DFT results

Task: estimate the GGA-PBEsol result for B₂AsP [P4̄m2, tetragonal].
Answer: crystal density 4.218 g cm⁻³, nearest-neighbor distance averaged over all atoms 1.995 angstrom, average nearest-neighbor distance around P (CN = 4) 1.977 angstrom and average nearest-neighbor distance around As (CN = 4) 2.049 angstrom